With r2SCAN ΔSCF on r2SCAN+rVV10 geometries, we obtain for a surface Al atom (bonded to 6 Ni and 3 Al, and to F and S of the adsorbate; 0.1 Å above the adsorbate-free surface's top heavy atom) beside reacted SF4 (split into S (on Al and Ni), 2 × F (on Al and Ni) and 2 × F (on Al)) on clean NiAl(110) slab (1.08 nm⁻² coverage) (remark: its lab check passed, but had no case like this; other products may be lower) a core-level Al 2p3/2 binding-energy shift (relative to the substrate's own line) of 0.89 eV, an initial-state part of the Al 2p3/2 shift (relative to the substrate's own line) of 0.67 eV and a final-state (screening) part of the Al 2p3/2 shift (relative to the substrate's own line) of 0.22 eV.

With r2SCAN+rVV10//rev-vdW-DF2, we obtain for MoO2Br2* → MoOBr2* + O* on Mo(110) precovered with 8.0 O/nm² (lateral cell area: 1.12 nm²) (remark: the same calculation in rev-vdW-DF2 missed its lab check on clean surfaces' barriers; the layer rearranges into a higher form than its reference, and a lower one may exist; it may split as it lands; the barrier may be far too high, as the path may not begin at the reactant's lowest pose; the saddle has no imaginary mode on a rigid slab) an activation barrier from the adsorbed reactant of 0.52 eV.

Calculations on Si-doped wurtzite AlN with Si on 6.25% of cation sites and charge-compensating vacancies on 2.08% of cation sites ((0001) epitaxial film, -1% biaxial strain, alloy modeled by one Al44Si3N48 SQS) with r2SCAN meta-GGA (remark: the same calculation in HSE06 missed its lab check) yield a calculated band gap (counting any defect levels) of 3.33 eV.

Calculations on a substrate-free cubic CeO2 film (Fm-3m fluorite phase, (100) orientation, 5 cation layers) (zero adsorbate coverage) with one-shot HSE06 on r2SCAN+rVV10 orbitals and geometries (remark: not checked against measurements; the k-mesh can miss a band edge) yield an ionisation energy (mean of both faces) of 7.76 eV.

Calculations on a C atom (in C3H7Cl2Si; bonded to 3 H and C) of the adsorbed product of the step O-H* + Si(nPr)Cl3 → O-Si(nPr)Cl2* + HCl on hydroxylated α-Al2O3(0001), with 15.3 bridging OH per nm² (coverage 0.73 per nm²) with r2SCAN ΔSCF on r2SCAN+rVV10 geometries (remark: its lab check passed, but had no case like this; the product may have lower forms) yield a core-level C 1s binding energy (from the vacuum level of the adsorbate-free surface, calibrated to one measured line) of 289.05 eV.

With r2SCAN meta-GGA, we obtain for an O atom (neighbours Ga at 1.91 Å (which has 3 O), Zn at 1.92 Å (4 O), Zn at 1.94 Å (3 O), Zn at 2.09 Å (4 O); 2.81 Å from the defect) at an O vacancy (charge +1; the missing O was bonded to 1 In, 1 Ga and 1 Zn; nearest metals Ga at 1.6 Å, Zn at 2.4 Å, In at 3.3 Å, Zn at 3.3 Å and Zn at 3.4 Å) in low-density non-crystalline InGaZnO4 (mass density 5.24 g/cm³) (remark: not checked against measurements; a learned potential made the glass; this form is never the stable one in HSE06) an isotropic ¹⁷O hyperfine coupling of -66.9 MHz, a principal ¹⁷O hyperfine value (smallest in size) of -54.2 MHz, a principal ¹⁷O hyperfine value (middle in size) of -54.4 MHz and a principal ¹⁷O hyperfine value (largest in size) of -92.0 MHz.

Calculations on SrTiO3 in the perovskite structure with 1 La and 1 N substituting for Sr and O, respectively, per 4 f.u. (most favorable arrangement found, cell and ions relaxed, space group P1, referred to pseudo-cubic axes a ≤ b ≤ c) with GGA-PBEsol (remark: not checked against measurements; omits the quantum motion that keeps real SrTiO3 non-polar; includes local shifts around the defects) yield a mean polar displacement of Ti along a of 0.021 Å, a mean polar displacement of Ti along b of 0.045 Å and a mean polar displacement of Ti along c of 0.031 Å.

With LAK on r2SCAN geometries, we obtain for a Zn atom (bonded to 4 O; to 5 O without the defect; 2.09 Å from the defect) at an O vacancy (charge +2; the missing O was bonded to 3 In and 1 Zn; nearest metals Zn at 2.1 Å, In at 2.2 Å, In at 2.3 Å, In at 2.3 Å and Ga at 3.4 Å) in amorphous indium gallium zinc oxide with an atomic ratio of In:Ga:Zn = 10:1:1 (remark: such values missed their lab check; a learned potential made the glass) a quadrupole coupling C_Q of ⁶⁷Zn of 18.0 MHz.

With LAK on r2SCAN geometries, we obtain for a Zn atom (neighbours O at 1.84, 1.91 and 1.99 Å; nearest metal Ga at 2.73 Å; 2.0 Å from the defect) at an O vacancy (charge +1; the missing O was bonded to 1 In, 1 Ga and 1 Zn; nearest metals In at 1.9 Å, Zn at 2.0 Å, Ga at 2.6 Å, Ga at 3.7 Å and Ga at 3.9 Å) in amorphous In-Ga-Zn oxide (In:Ga:Zn = 1:2:1) (remark: a learned potential made the glass; this form is never the stable one in HSE06) a net s spin on the atom (in its PAW sphere) of -0.007 electrons, a net p spin on the atom (in its PAW sphere) of 0.006 electrons and a net d spin on the atom (in its PAW sphere) of 0.030 electrons.

With r2SCAN+rVV10//rev-vdW-DF2, we obtain for the overall reaction PtCl2(CO)2(g) + 3 SiH2Cl2(g) = PtSi(s) + 2 SiCl4(g) + 2 CO(g) + 3 H2(g) (remark: this method missed its lab check, putting depositions too far uphill) an electronic reaction energy of -2.03 eV, a reaction free energy with each gas at 1 bar (200 °C) of -3.64 eV, a reaction free energy with each gas at 1 bar (300 °C) of -3.93 eV and a reaction free energy with each gas at 1 bar (400 °C) of -4.22 eV.

With harmonic transition-state theory on optB88-vdW//rev-vdW-DF2, we obtain for the reaction CH2CHCH* → CH2CHC* + H* on Ir(211) (remark: the same calculation in rev-vdW-DF2 missed its lab check on barriers) a log10 of the forward rate constant in s⁻¹ (200 °C) of 4.0, a log10 of the forward rate constant in s⁻¹ (300 °C) of 5.6, a log10 of the forward rate constant in s⁻¹ (400 °C) of 6.8 and a log10 of the backward rate constant in s⁻¹ (300 °C, per site at unit coverages) of 3.2.

Calculations on the band of the skeletal bend at CH bonded to two C and Hf (the lower in wavenumber of 2 such; 2 modes per cell) at the reacting site after the step N-H* + HfCp(NMe2)3 → N-Hf(C5H5)(NMe2)2* + HNMe2 on β-Si3N4(0001) with 6.0 NH2/nm² and 6.0 NH/nm² (A_cell = 1.5 nm²) with GGA-PBEsol (remark: not checked against measurements; the product may have lower forms; rough, from few k-points) yield an infrared intensity (per cell, summed over both in-plane directions) of 3.0 km/mol.